Calculated properties

| Compound | Symmetry | Case | Theory | Remark | Result |
|---|---|---|---|---|---|
| calcite-type InBO3 | R-3c | - | DFT-HSE06 | - | lattice thermal conductivity (LTC) along the highest-LTC direction, HSE06-BTE, 300 K 16.15 W/mK |
| Ca2InOsO6 | P21/c | - | Boltzmann equation in the hybrid HSE06 | without scattering by spins | κL anisotropy (max/min) at 300 K from the HSE06 phonon BTE 1.16; smallest principal value of the HSE06 BTE lattice thermal conductivity tensor at 300 K 5.18 W/mK; directionally averaged HSE06 κL at 300 K 5.47 W/mK |
| AgZn2GaSe4 | I-42m | - | r2SCANh | without LO-TO splitting | top zone-centre optical mode 254 cm⁻¹ |
| hexagonal NaNbO2 | P6_3/mmc, hexagonal | - | DFT-HSE06 | - | theoretical smallest direct gap 2.42 eV; bandgap calculated with spin–orbit coupling (SOC) 2.29 eV |
| trigonal Mg2In2SeS4 | P-3m1, trigonal | - | HSE06+D3 | - | theoretical smallest direct gap 1.50 eV; bandgap calculated with spin–orbit coupling (SOC) 1.37 eV; crystal density 4.06 g/cc; energy relative to the most stable decomposition products 55 meV per atom |
| V3O6(AsO4) | P-1 | - | r2SCAN+U | - | G 14 GPa; Young's modulus (Y) 35 GPa |
| orthorhombic Hg2ZnS3 | Cmc2_1, orthorhombic | - | evGW0 | - | theoretical band-gap energy 1.43 eV |
| ZnSc2Se4 | Fd-3m | temperature: 600, carriers: electrons, doping: 19 | strained cells' stresses (r2SCAN+rVV10) | - | AMSET input longitudinal modulus 110 GPa |